DFT results

Task: estimate the LAK on r2SCAN geometries result for an O atom (bonded to 2 In and 2 Ga; 3.30 Å from the defect) at an O vacancy (charge +2; the missing O was bonded to 2 In and 1 Zn; nearest metals Zn at 2.0 Å, In at 2.0 Å, In at 2.6 Å, Ga at 3.1 Å and Ga at 3.2 Å) in non-crystalline InGaZnO$_{4}$ formed by cooling at 270 kelvin per picosecond (remark: such values missed their lab check; a learned potential made the glass).
Answer: ¹⁷O quadrupole coupling C_Q (eQV_zz/h) 3.22 MHz